DFT results

| formula | symmetry | system | theory | remark | result |
|---|---|---|---|---|---|
| anatase TiO₂ | - | lead replacing titanium (Pb_Ti) | HSE06 hybrid DFT | this charge state isn't settled | distance from the Pb atom to its nearest neighbour, O (charge -2) 2.23 Å; displacement of the Pb atom from the lattice site (charge -2) 0.01 Å |
| Zn2SnO4 | P4122 | Pb on Sn's site | r2SCAN meta-GGA | - | distance from the Pb atom to its nearest neighbour, O (charge 0) 2.11 Å; displacement of the Pb atom from the lattice site (charge 0) 0.05 Å |
| HfZrO₄ | Cmmm | lead replacing zirconium (Pb_Zr) | HSE06 hybrid DFT | this charge state isn't settled | distance from the Pb atom to its nearest neighbour, O (charge +1) 2.11 Å; displacement of the Pb atom from the lattice site (charge +1) 0.13 Å; distance from the Pb atom to its nearest neighbour, O (charge 0) 2.13 Å; displacement of the Pb atom from the lattice site (charge 0) 0.00 Å; distance from the Pb atom to its nearest neighbour, O (charge -2) 2.33 Å; displacement of the Pb atom from the lattice site (charge -2) 0.00 Å |
| beta-Ga₂O₃ | C2/m | lead replacing gallium (Pb_Ga), at the 4i position with 6 O nearest neighbours at 2.00 Å on average | r2SCAN meta-GGA | - | distance from the Pb atom to its nearest neighbour, O (charge +1) 2.09 Å; displacement of the Pb atom from the lattice site (charge +1) 0.07 Å; distance from the Pb atom to its nearest neighbour, O (charge 0) 2.20 Å; displacement of the Pb atom from the lattice site (charge 0) 0.20 Å; distance from the Pb atom to its nearest neighbour, O (charge -1) 2.29 Å; displacement of the Pb atom from the lattice site (charge -1) 0.29 Å |